We ran WC on InBi (Pmmn) (-3% biaxial strain in the (001) plane) and found that its density of states at the Fermi level is 0.458 states/eV per atom.
When tetramanganese nitride (Mn4N) (Pm-3m) (+1.2% biaxial strain in the (111) plane) is calculated with DFT-PBEsol, the density of states at the Fermi level is 1.076 states/eV per atom, the spin polarisation near the Fermi level is 61.83 %, the largest spin moment on one atom is 3.048 μB, the energy relative to the unstrained cell is 4.404 meV/atom and the mean in-plane stress, positive in tension is 5.543 GPa. In experiments on unstrained Mn4N (Pm-3m), the ordered moment is 0.9 μB (for Mn, face-centre site).
When MnFePt6 (P4/mmm) is calculated with DFT-PBEsol, the density of states at the Fermi level is 0.781 states/eV per atom, the spin polarisation near the Fermi level is 7.54 % and the largest spin moment on one atom is 3.745 μB.
When Au4PbSnP4 (Amm2) (at 2 GPa) is calculated with DFT-PBE, the density of states at the Fermi level is 0.344 states/eV per atom.